Task: estimate the r2SCAN result for the 193Ir Mössbauer spectrum of Ru2Ir (Cm).
Answer: site-averaged isomer shift δIS (rel. to Ir metal) 0.78 mm/s

Task: estimate the r2SCAN result for the 193Ir Mössbauer spectrum of TiIr₅Al₄ (P4/mmm).
Answer: site-averaged isomer shift δIS (rel. to Ir metal) -0.04 mm/s

Task: estimate the r2SCAN result for the 193Ir Mössbauer spectrum of NiIr3 (Cmmm).
Answer: site-averaged isomer shift δIS (rel. to Ir metal) 0.37 mm/s

Task: estimate the r2SCAN result for the 193Ir Mössbauer spectrum of Ti₄WIr₃ (P4/mmm).
Answer: site-averaged isomer shift δIS (rel. to Ir metal) 1.30 mm/s

Task: estimate the r2SCAN result for the 193Ir Mössbauer spectrum of Ca2NiIr4P3 (P-4m2).
Answer: site-averaged isomer shift δIS (rel. to Ir metal) 0.08 mm/s

Q: What does r2SCAN give for the 193Ir Mössbauer spectrum of NiIr4Ga5 (P4/mmm)?
A: The site-averaged isomer shift δIS (rel. to Ir metal) is -1.17 mm/s.

Task: estimate the r2SCAN result for the 193Ir Mössbauer spectrum of ordered IrIn₀.₂Ga₀.₈ (P4/mmm).
Answer: site-averaged isomer shift δIS (rel. to Ir metal) -1.25 mm/s

Q: What does r2SCAN give for the 193Ir Mössbauer spectrum of Ti₅RhIr₄ (P4/mmm)?
A: The site-averaged isomer shift δIS (rel. to Ir metal) is 1.33 mm/s.

Task: estimate the r2SCAN result for the 193Ir Mössbauer spectrum of Ir₃Pt (P4/mmm).
Answer: site-averaged isomer shift δIS (rel. to Ir metal) -0.10 mm/s

Task: estimate the r2SCAN result for the 193Ir Mössbauer spectrum of Ta₂NbIr₃ (Imma).
Answer: site-averaged isomer shift δIS (rel. to Ir metal) 0.97 mm/s

Task: estimate the r2SCAN result for the 193Ir Mössbauer spectrum of Hf₂Ir₃Zn₂ (C2/m).
Answer: site-averaged isomer shift δIS (rel. to Ir metal) 0.39 mm/s

Q: What does r2SCAN give for the 193Ir Mössbauer spectrum of Ir₃PdGa₄ (P4/mmm)?
A: The site-averaged isomer shift δIS (rel. to Ir metal) is -1.09 mm/s.

Q: What does r2SCAN give for the 193Ir Mössbauer spectrum of LaIrSn (P-62m)?
A: The site-averaged isomer shift δIS (rel. to Ir metal) is 0.70 mm/s.

Task: estimate the r2SCAN result for the 193Ir Mössbauer spectrum of MnIr3 (Pmmm).
Answer: site-averaged isomer shift δIS (rel. to Ir metal) 0.33 mm/s

Q: What does r2SCAN give for the 193Ir Mössbauer spectrum of Mg₂Ir₅Si₃ (Cmc2₁)?
A: The site-averaged isomer shift δIS (rel. to Ir metal) is -0.32 mm/s.

Q: What does r2SCAN give for the 193Ir Mössbauer spectrum of YTi₂Ir₃ (P4/mmm)?
A: The site-averaged isomer shift δIS (rel. to Ir metal) is 1.19 mm/s.

Task: estimate the r2SCAN result for the 193Ir Mössbauer spectrum of CeIr₃ (R3̄m).
Answer: site-averaged isomer shift δIS (rel. to Ir metal) 1.05 mm/s

Q: What does r2SCAN give for the 193Ir Mössbauer spectrum of Mg₂Ir₃Zn₆ (C2/m)?
A: The site-averaged isomer shift δIS (rel. to Ir metal) is -0.48 mm/s.

Q: What does r2SCAN give for the 193Ir Mössbauer spectrum of MoIr₅ (Cmmm)?
A: The site-averaged isomer shift δIS (rel. to Ir metal) is 0.35 mm/s.

Q: What does r2SCAN give for the 193Ir Mössbauer spectrum of Sc₃TiIr₄ (P4/mmm)?
A: The site-averaged isomer shift δIS (rel. to Ir metal) is 1.26 mm/s.

Task: estimate the r2SCAN result for the 193Ir Mössbauer spectrum of Cr₃Rh₂Ir₃ (Immm).
Answer: site-averaged isomer shift δIS (rel. to Ir metal) 1.05 mm/s

Task: estimate the r2SCAN result for the 193Ir Mössbauer spectrum of CoIr₅ (P6̄2m).
Answer: site-averaged isomer shift δIS (rel. to Ir metal) 0.18 mm/s